Simulation summary

compound & symmetry & system & theory & remark & log₁₀ cv for 50% Cl trapping at 100 °C (cv in vacancies per host atom) & log₁₀ cv for 50% Cl trapping at 400 °C (cv in vacancies per host atom) & log₁₀ cv for 50% Cl trapping at 800 °C (cv in vacancies per host atom) \\
\hline
TiAlN2 & I41/amd, no. 141 & Cl bound to the Ti vacancy & RPBE on rescaled r²SCAN geometries & not checked against measurements; the small cell strains the interstitial, raising its energy; the lone vacancy reconstructs, with one Al atom moved from its own site to a site of Ti & -18.8 & -10.2 & -6.2 \\
V2AlC & P63/mmc & Cl trapped at a vacancy of V & PBEsol on rescaled r²SCAN geometries & not checked against measurements & -54.2 & -30.6 & -19.7 \\
Ti2N & P42/mnm & Cl trapped at a vacancy of N & RPBE on rescaled r²SCAN geometries & not checked against measurements; the lowest interstitial has a host atom off its site, which may take a high barrier to reach; in the undisturbed crystal it would dissolve less, bind to vacancies more strongly and perhaps move faster & -24.7 & -13.5 & -8.2 \\
ZrSi2 & Cmcm, no. 63 & Cl bound to the Si vacancy, lowest-energy Si site & RPBE on rescaled r²SCAN geometries & not checked against measurements; includes the vacancy's move to another kind of site & -47.4 & -26.4 & -16.6 \\
HfN & Fm-3m, no. 225 & Cl bound to the N vacancy & r²SCAN+rVV10 on rescaled r²SCAN geometries & not checked against measurements; the small cell strains the interstitial, raising its energy & -72.1 & -39.7 & -24.7 \\
Pd2Si & P-62m, no. 189 & Cl bound to the Pd vacancy, lowest-energy Pd site & PBEsol on rescaled r²SCAN geometries & not checked against measurements & -21.3 & -12.3 & -8.1 \\
NbC & Fm-3m, no. 225 & Cl bound to the C vacancy & r2SCAN meta-GGA & not checked against measurements; the small cell strains the interstitial, raising its energy & -65.5 & -35.6 & -21.8 \\
WC & P-6m2, no. 187 & Cl bound to the C vacancy & RPBE on rescaled r²SCAN geometries & not checked against measurements; the small cell strains the interstitial, raising its energy & -98.4 & -54.3 & -33.8 \\